[SOGGA] Ag2ZnSnTe4 [I-4], +2.25% biaxial strain in the (001) plane, other dimensions held: E(ε) − E(0) = 9.298 meV atom⁻¹, average in-plane stress (σ_xx + σ_yy)/2 (tensile > 0) = 2.089 GPa